Compound  Space group  Method  Magnetic moment per atom [Bohr magnetons per atom]  observed
Sr2NiIn2O6  Cmce, No. 64  r2SCAN  0.14  -
fcc cobalt metal  -  WC  1.62  saturation moment per atom = 1.7 μB (fcc, bulk phase value)